Computed values

Compound  Space group  Case  Functional  Remark  Result
Mg₂TiAu₃  P4/mmm  -  r2SCAN  -  length of lattice vector a 3.155 Å; c-axis length 10.46 Å; calculated density 10.96 g/cm3; average nearest-neighbor distance 2.828 Å; minimum nearest-neighbour distance 2.823 Å
Pd₈Zn₂As  Immm  neutral Zn-on-Pd antisite (ZnPd) (next to 8 Pd and 4 Zn), supercell size: 33 atoms, reference: pure elements  PBEsol  -  E_f -0.78 eV
Sc₃CoIn₂  P4/mmm  -  HSE06  -  net magnetic moment μ 0.11 μB per atom
Ca₃Mg₇Zn₂  R3̄m  Ag atom occupying a Zn lattice site (AgZn), 1 in every 8 substituted  HSE06  doubtful: it includes the strain energy of another functional's geometry  substitution energy E_sub -0.23 eV
Zr4CN3  P4/mmm  -  rVV10  doubtful: it includes the strain energy of another functional's geometry  formation enthalpy -1.60 eV atom⁻¹
ZrIrCuAl  F4̄3m  neutral Zr vacancy (VZr), supercell size: 32 atoms  BEEF-vdW  -  near-Fermi-level density of states (DOS, window half-width ≈ 0.4 eV) 0.632 states/eV per atom
MgZn₅SeTe₅  P3m1  neutral Te vacancy (VTe) (site 5 of 5), supercell size: 36 atoms  PBEsol  -  average outward displacement of the defect's nearest neighbors -0.292 Å; maximum change in position of a host atom 0.921 Å
Ga₆Se₅S  P3m1  neutral Ga vacancy (VGa) (site 6 of 6), supercell size: 36 atoms  HSE06+D3(BJ)  -  calculated largest E_g near the Fermi energy 0.454 eV; calculated E_gap (HOMO-LUMO) 0.000 eV
AuZn5  P21/m  -  PBEsol  -  bulk elastic modulus 100 GPa
La5Sb3Br  P63/mcm  neutral Br-on-Sb antisite, 36-atom cell, from the pure elements  HSE06  doubtful: it includes the strain energy of another functional's geometry  E_f 0.84 eV
Fe₅Rh  C2/m  -  PBEsol  -  net magnetic moment μ 2.21 μB per atom
tolovkite (IrSbS)  P213  -  r2SCAN  doubtful  average electron effective mass 1.04 m_0